DFT results

According to r2SCAN+rVV10//rev-vdW-DF2, the reaction MoH2Cp2* → MoHCp2* + H* on Mo(110) precovered with 11.4 H per nm² (1.75 nm² cell) (remark: the same calculation in rev-vdW-DF2 missed its lab check on clean surfaces' barriers; an adsorbed state may be short-lived) has a reaction barrier measured from the adsorbed reactant of 0.41 eV. According to ωB97M-V//r2SCAN+rVV10, the ligand transfer F* + AlCl(CH3)2 → Cl* + AlF(CH3)2, which hands Cl to a top Zr atom (originally bonded to 6 F; already with 1 Cl in place of as many F) on ZrF4 (β polymorph), (100) surface (1.54 nm² cell) (remark: not checked against measurements) has an initial-state adsorption energy E_ads (negative values indicate binding) of -1.77 eV, a ΔE_rxn (separated reactants → separated products) of 0.41 eV, a final-state energy before desorption, relative to the separated reactants of -1.65 eV, a product desorption energy of 2.05 eV and an energy of the separated products relative to the separated reactants, in the most stable surface configuration found of 0.25 eV.